Calculated properties

H-passivated 4H-SiC(0001), one H per surface Si, after H→Br exchange of 6.1 atoms per nm², reaction H(surface) + HBr(g) → Br(surface) + H2(g), cell area 0.98 nm²; r2SCAN+rVV10 (remark: this method missed its lab check on metals; on the hexagonally stacked one of this polytype's two terraces); mean reaction energy (from zero up to this coverage) -0.74 eV; mean reaction energy (from 3.1 per nm² up to this coverage) -0.53 eV
reaction CH4* → CH3* + H* on Si-terminated tetragonal WSi2(112) precovered with 4.8 CH3 per nm², A = 1.24 nm²; harmonic transition-state theory on rev-vdW-DF2 (remark: this method missed its lab check on clean surfaces' barriers); log10 of the forward rate constant in s⁻¹ (200 °C) -10.9; log10 of the forward rate constant in s⁻¹ (300 °C) -7.2; log10 of the forward rate constant in s⁻¹ (400 °C) -4.6; log10 of the backward rate constant in s⁻¹ (300 °C, per site at unit coverages) 0.7; log10 of the reaction probability per collision from the gas (300 °C, if the layer doesn't block it) -19.3
hydroxylated anatase-phase TiO2 (001), terminal OH site density 4.7 per nm², reaction O-H* + O-Ti(OtBu)3* → (O)2Ti(OtBu)2* + tBuOH (later ligand exchange; following O-H* + Ti(OtBu)4 → O-Ti(OtBu)3* + tBuOH; the grafted Ti is bonded to one O and one OH of the surface), surface supercell of 1.28 nm²; transition-state theory on ωB97M-V//r2SCAN+rVV10 (remark: r2SCAN+rVV10 missed its lab check on barriers; the products lie above the transition state); log10 of the rate constant of crossing the barrier in s⁻¹ (100 °C) 11.1; log10 of the rate constant of crossing the barrier in s⁻¹ (200 °C) 11.5; log10 of the rate constant of crossing the barrier in s⁻¹ (300 °C) 11.7; log10 of the rate constant of crossing the barrier in s⁻¹ (400 °C) 11.9
CH3CHCH2(a) → CH3CHCH(a) + H(a) on the Al-terminated (10-11) face of Ni2Al3; optB88-vdW//rev-vdW-DF2 (remark: not checked against measurements); reaction energy (each species adsorbed separately) 0.35 eV
TaAl3 (tantalum trialuminide) in I4/mmm, No. 139, D0₂₂, uniaxial tension along [111], other stresses relaxed; r²SCAN (remark: past the first instability in r2SCAN); transverse strain (perpendicular to the load and to [1-10], at 30% tensile strain) -7.2 %
amorphous multicomponent oxide with In, Ga and Zn cations in a mole ratio of 1:1:4, Zn atom (bonded to 4 O; 3.41 Å from the defect) at interstitial H (charge +1; as a hydroxyl; nearest metals Zn at 2.4 Å, In at 2.5 Å, Zn at 2.5 Å, In at 2.6 Å and Zn at 2.7 Å); r²SCAN (remark: not checked against measurements; a learned potential made the glass; includes a lasting rearrangement of the glass; without the cell's charged background, about 0.2 eV higher per unit of positive charge; with the core hole its sign may differ); initial-state Zn 1s binding-energy shift (relative to its element's mean in the defect-free film) -0.31 eV; initial-state Zn 1s binding-energy shift (relative to the same atom without the defect) -0.27 eV
COOH on the methylcyclopentadienyl-modified Ru(0001) slab (initial MeCp surface density 1.9 per nm²), A = 1.59 nm²; optB88-vdW//rev-vdW-DF2 (remark: the same calculation in rev-vdW-DF2 missed its lab check on clean surfaces); formation energy (against H2O(g), CH4(g) and H2(g)) 0.77 eV
GaP (F-43m) with 6.25% of the P atoms replaced by Ge (1.5×10²¹ cm⁻³), periodic charge-neutral doping, pristine r2SCAN lattice constants, SOC not included; LAK on r2SCAN geometries (remark: not checked against measurements); Fermi level below the valence band edge (undoped host with as many holes in rigid bands) 0.324 eV; density of states at the Fermi level (undoped host with as many holes in rigid bands) 7.6e+21 per eV per cm³
monoclinic HfO2 in P21/c, C on O's site next to Sc on Hf's site, charge 0, at a 3-fold site of O, C1 symmetry, local vibrational mode: the only one, mainly a stretch of O-C; r²SCAN (remark: its lab check passed, but had no case like this); harmonic wavenumber 1029 cm-1; harmonic wavenumber (¹³C in place of ¹²C at the defect's C) 1003 cm-1; harmonic wavenumber (¹⁸O in place of ¹⁶O at an O 1.40 Å from the defect's C) 1011 cm-1
amorphous multicomponent oxide with In, Ga and Zn cations in a mole ratio of 1:4:1, O atom (of a hydroxyl; neighbours Ga at 1.84 Å (which has 4 O), Zn at 2.05 Å (4 O); H at 0.981 Å; 0.98 Å from the defect) at interstitial H (charge +1; as a hydroxyl; nearest metals Ga at 2.4 Å, Zn at 2.5 Å, Ga at 3.1 Å, Ga at 3.2 Å and Ga at 3.3 Å); LAK ΔSCF on r2SCAN geometries (remark: a learned potential made the glass; includes a lasting rearrangement of the glass; without the cell's charged background, about 0.2 eV higher per unit of positive charge); core-level O 1s binding-energy shift (relative to its element's mean in the defect-free film) 1.70 eV
theta-aluminium oxide, N–Si defect pair (N_O–Si_Al), most stable configuration of each charge state; HSE (remark: not checked against measurements); change in formation energy at a hydrostatic volume change of -1.5% (charge 0) -10 meV; change in formation energy at a hydrostatic volume change of +1.5% (charge 0) 10 meV; change in formation energy at -2% biaxial strain in the (001) plane (charge 0) 40 meV; change in formation energy at +2% biaxial strain in the (001) plane (charge 0) -22 meV; change in formation energy at -1% strain under uniaxial stress along [100] (charge 0) 30 meV; change in formation energy at +1% strain under uniaxial stress along [100] (charge 0) -29 meV
amorphous In-Zn-O with In:Zn = 2:1, In atom (with a share of the trapped electrons; neighbours O at 2.15, 2.23, 2.25 and 2.37 Å; nearest metal In at 3.02 Å; 3.83 Å from the defect) at interstitial H (charge -1; as a hydroxyl; nearest metals In at 2.6 Å, In at 2.8 Å, In at 2.8 Å, In at 2.8 Å and In at 3.2 Å); LAK on r2SCAN geometries (remark: such values missed their lab check, which had only other elements; a learned potential made the glass; it may ionize in a larger cell; metals trap two of the electrons, and in HSE06 such forms are almost never as stable as charge +1; includes a lasting rearrangement of the glass); quadrupole coupling C_Q of ¹¹⁵In -179 MHz; field-gradient asymmetry η 0.62